First-principles data

Compound  Space group  System  Method  Lattice strain perpendicular to the (0001) planes [%]
InGaO3  R-3  +2% biaxial strain in the (0001) plane  PBE  -1.582
Mo1 N2 Zr1  P-6m2  (0001) in-plane biaxial strain of +0.5%  PBEsol  -0.235
gamma-GaSe  R3m  +1.5% biaxial strain in the (0001) plane  PBE+D3(BJ)  -1.022
Ga6 In2 S3 Se5  P3m1  (0001) in-plane biaxial strain of -1.5%  r2SCAN+D3(BJ)  0.768
Cd1 Ga2 O6 Sn1  P-3m1  (0001) in-plane biaxial strain of +1%  PBE+D3(BJ)  -2.445
Co2 Mo2 Ni1 Si4  P3m1  (0001) in-plane biaxial strain of +3%  PBEsol  -3.289
Mo1 Nb1 S2 Se2  P-6m2  (0001) in-plane biaxial strain of +1.5%  rev-vdW-DF2  -0.636
Li2 O6 Te1 Zr1  R3  (0001) in-plane biaxial strain of -1.6%  PBE  1.156